SnGeTe2 [R3m, #160], Ni atom occupying a Ge lattice site (Ni_Ge), growth conditions giving the lowest defect formation energy | r2SCAN+rVV10 with HSE06 band edges | defect formation enthalpy with the Fermi energy at midgap: 0.68 eV
C22H14 (pentacene) [P21, #4], N atom occupying a C lattice site (N_C), 2a site at x = 0.4, y = 0.46, z = 0.58, in equilibrium with the competing phases the host would decompose into | r2SCAN+rVV10 with HSE06 band edges | defect formation enthalpy with the Fermi energy at midgap: 1.40 eV
Ag3BO3 (silver orthoborate) [R-3c, #167], O vacancy (V_O), at the chemical potentials of the host's decomposition phases | r2SCAN with HSE06 band edges (remark: further charges may be stable) | defect formation enthalpy with the Fermi energy at midgap: 3.21 eV
AgCuZnSiTe4 [I-4, #82], interstitial H (H_i), growth conditions giving the lowest defect formation energy | r2SCAN+rVV10 with HSE06 band edges | defect formation enthalpy with the Fermi energy at midgap: 1.50 eV
CaTa2O(P4O13)(P2O7) [C2/m, #12], interstitial O (O_i), growth conditions giving the lowest defect formation energy | r2SCAN with HSE06 band edges | defect formation enthalpy with the Fermi energy at midgap: 2.02 eV
Cu3PSe2S2 [Pmn21], N on Se's site, site 2a at 0 0.14 0.61, in the growth that favours it most | r2SCAN with HSE06 band edges | defect formation enthalpy with the Fermi energy at midgap: 1.40 eV
Cu6NbVTe8 [P-42m, #111], vanadium vacancy (Vac_V), growth conditions giving the lowest defect formation energy | r2SCAN+rVV10 with HSE06 band edges (remark: further charges may be stable) | defect formation enthalpy with the Fermi energy at midgap: 1.63 eV
RbBi5Te8 [C2/m, #12], Te vacancy (V_Te), most favourable growth environment for this defect, position 4i, (x, y, z) = (0.07, 0, 0.67) | r2SCAN+rVV10 with HSE06 band edges (remark: further charges may be stable) | defect formation enthalpy with the Fermi energy at midgap: 0.97 eV
Cu6TaNbSe8 [F-43m, #216], Cu antisite on the Ta site (Cu_Ta), growth conditions giving the lowest defect formation energy | r2SCAN with HSE06 band edges | defect formation enthalpy with the Fermi energy at midgap: 1.07 eV
TeOF2 [P21], F vacancy, site 2a at 0.14 0.82 0.75, in the growth that favours it most | r2SCAN+rVV10 with HSE06 band edges (remark: further charges may be stable) | defect formation enthalpy with the Fermi energy at midgap: 0.30 eV
Sn7GeO16 [Immm, #71], interstitial O (O_i), growth conditions giving the lowest defect formation energy | r2SCAN with HSE06 band edges (remark: further charges may be stable) | defect formation enthalpy with the Fermi energy at midgap: 3.48 eV
Sr2SnS4 [Ama2, #40], Sb atom occupying a Sn lattice site (Sb_Sn), growth conditions giving the lowest defect formation energy | r2SCAN+rVV10 with HSE06 band edges (remark: further charges may be stable) | defect formation enthalpy with the Fermi energy at midgap: 0.67 eV
Ca3WO6 [R-3], interstitial H, in the growth that favours it most | r2SCAN with HSE06 band edges | defect formation enthalpy with the Fermi energy at midgap: 0.22 eV
CdZnSe2 [I-42d, #122], Cd antisite on the Zn site (Cd_Zn), growth conditions giving the lowest defect formation energy | r2SCAN+rVV10 with HSE06 band edges | defect formation enthalpy with the Fermi energy at midgap: 0.10 eV
CdGa4As4Se [R3m], In on Cd's site, in the growth that favours it most | r2SCAN with HSE06 band edges | defect formation enthalpy with the Fermi energy at midgap: -0.07 eV
CaCuP [P63/mmc, #194], Li atom occupying a Ca lattice site (Li_Ca), growth conditions giving the lowest defect formation energy | r2SCAN with HSE06 band edges | defect formation enthalpy with the Fermi energy at midgap: -0.25 eV
Cu2HgSiSe4 [Pmn21], Li on Hg's site, in the growth that favours it most | r2SCAN with HSE06 band edges | defect formation enthalpy with the Fermi energy at midgap: 0.12 eV
coesite (silica), C atom occupying an O lattice site (C_O), 8f site at (0.23, 0.35, 0.67), most favorable growth conditions for the defect | r2SCAN with HSE06 band edges (remark: further charges may be stable) | defect formation enthalpy with the Fermi energy at midgap: 3.92 eV
GeSiS3 [P21/c, #14], Ga atom occupying a Ge lattice site (Ga_Ge), growth conditions giving the lowest defect formation energy | r2SCAN+rVV10 with HSE06 band edges | defect formation enthalpy with the Fermi energy at midgap: 1.22 eV
Li4Ca(BO3)2 [Pnnm, #58], interstitial H (H_i), growth conditions giving the lowest defect formation energy | r2SCAN with HSE06 band edges | defect formation enthalpy with the Fermi energy at midgap: 1.71 eV
LaGaTe2 [P21/m], As on Te's site, site 2e at 0.72 0.25 0.93, in the growth that favours it most | r2SCAN+rVV10 with HSE06 band edges (remark: further charges may be stable) | defect formation enthalpy with the Fermi energy at midgap: 0.61 eV
AgCdInS3 [Cm], Cd on In's site, in the growth that favours it most | r2SCAN+rVV10 with HSE06 band edges (remark: further charges may be stable) | defect formation enthalpy with the Fermi energy at midgap: 0.35 eV
K3VO3S [P21/m, #11], interstitial O (O_i), growth conditions giving the lowest defect formation energy | r2SCAN with HSE06 band edges | defect formation enthalpy with the Fermi energy at midgap: 1.77 eV
Bi2OS2 [P4/nmm], Sn on Bi's site, site 2c at 0.25 0.25 0.63, in the growth that favours it most | r2SCAN+rVV10 with HSE06 band edges | defect formation enthalpy with the Fermi energy at midgap: 1.26 eV